Computed values

With r²SCAN+rVV10//rev-vdW-DF2, we obtain for CHCHCHCHC* + O* -> CCHCHCHC* + OH* on Co (0001) (remark: not checked against measurements) a reaction energy for separately adsorbed reactants and products of -0.18 eV.